Formula & Symmetry & Case & Method & Remark & Result \\
\hline
calcite-type GaBO3 & R-3c & +1.2% biaxial strain in the (0001) plane & DFT-r2SCAN & doubtful & hole mass (harmonic mean over directions) 1.467 m_e \\
LaBiLu$_2$O$_6$ & Pm, no. 6 & - & DFT-PBE & - & hole mass (harmonic mean over directions) 1.783 m_e \\
C5Si & P3m1 & -0.75% biaxial strain in the (0001) plane & non-SCC DFTB+LJ (tight binding) & - & hole mass (harmonic mean over directions) 0.545 m_e; energy relative to the unstrained cell 1.561 meV/atom; mean in-plane stress, positive in tension -4.369 GPa \\
SbNbC$_2$ & - & 2D sheet, in-plane uniaxial ε = +1.2%, ⊥ shortest lattice translation & DFT-PBE & - & hole mass (harmonic mean over directions) 0.666 m_e \\
NaZnF$_3$ (sodium zinc fluoride) & Pnma, no. 62 & (001)-plane biaxial strain: -1.5% & DFT-r2SCAN & doubtful & hole mass (harmonic mean over directions) 1.671 m_e \\
TaNbO5 & Pmm2 & -3% uniaxial strain along [001] & DFT-PBE & - & hole mass (harmonic mean over directions) 1.956 m_e; energy relative to the unstrained cell 13.29 meV/atom; uniaxial stress, positive in tension -11.31 GPa \\
rock-salt RbF & Fm-3m & -3% biaxial strain in the (110) plane & GLLB-SC & doubtful & hole mass (harmonic mean over directions) 2.518 m_e \\
Li$_2$TaNbO$_6$ & R3, no. 146 & 10 GPa & revPBE & - & hole mass (harmonic mean over directions) 1.678 m_e \\
Cd$_7$S$_3$Se$_2$Te$_2$ & Imm2, no. 44 & (010)-plane biaxial strain: -1% & DFT-PBE & - & hole mass (harmonic mean over directions) 0.157 m_e; energy relative to the unstrained cell 1.601 meV/atom; mean in-plane stress, positive in tension -0.718 GPa \\
Ge2SiN4 & Pm & +3% biaxial strain in the (001) plane, other dimensions held & DFT-PBEsol & doubtful & hole mass (harmonic mean over directions) 1.338 m_e; energy relative to the unstrained cell 29.50 meV/atom \\
Y$_2$Sc$_3$InN$_6$ & P3m1, no. 156 & - & DFT-PBEsol & - & hole mass (harmonic mean over directions) 0.406 m_e \\
H$_4$MnO$_2$Br$_2$ & C2/m, no. 12 & - & DFT-r2SCAN & not the ground state; doubtful & hole mass (harmonic mean over directions) 1.609 m_e \\
Ge3N4 & P31c & -2% biaxial strain in the (10-10) plane & DFT-r2SCAN & doubtful & hole mass (harmonic mean over directions) 1.315 m_e \\
Al$_3$SbP$_2$ & Cc, no. 9 & - & DFT-PBE & doubtful & hole mass (harmonic mean over directions) 0.470 m_e \\
HfSn$_5$N$_8$ & I-4, no. 82 & - & DFT-r2SCAN & - & hole mass (harmonic mean over directions) 0.547 m_e \\
BaSrZr$_2$O$_6$ & R3m, no. 160 & - & revTPSS & - & hole mass (harmonic mean over directions) 1.227 m_e \\
Cd$_4$HgS$_5$ & P3m1, no. 156 & [0001] axis strained by +1.6%, remaining dimensions unchanged & DFT-PBEsol & - & hole mass (harmonic mean over directions) 0.242 m_e; energy relative to the unstrained cell 1.561 meV/atom; uniaxial stress, positive in tension 1.500 GPa \\
TiGe$_3$O$_8$ & Immm, no. 71 & - & DFT-PBEsol & - & hole mass (harmonic mean over directions) 1.453 m_e \\
ScCu$_3$In$_2$O$_6$ & C2/m, no. 12 & (001)-plane biaxial strain: +1.6% & WC & doubtful & hole mass (harmonic mean over directions) 2.848 m_e \\
Sc$_2$In$_2$AlN$_5$ & C2/m, no. 12 & -0.75% uniaxial strain parallel to [010] & DFT-PBEsol & doubtful & hole mass (harmonic mean over directions) 0.604 m_e \\
YGa$_2$Al$_3$N$_6$ & Cm, no. 8 & - & DFT-PBE & doubtful & hole mass (harmonic mean over directions) 2.323 m_e \\
PbAs$_2$S$_2$Te$_2$ & R-3m, no. 166 & - & rVV10 & - & hole mass (harmonic mean over directions) 0.224 m_e; shear modulus (Hill average) 23.40 GPa; Young's modulus (Hill average) 58.80 GPa; elastic constant C11 91.58 GPa; elastic constant C12 23.69 GPa \\
CaZn$_3$O$_4$ & I-42m, no. 121 & - & TPSS & - & hole mass (harmonic mean over directions) 1.056 m_e \\
ScGaTa$_2$O$_8$ & Imm2, no. 44 & - & DFT-PBE & - & hole mass (harmonic mean over directions) 2.190 m_e \\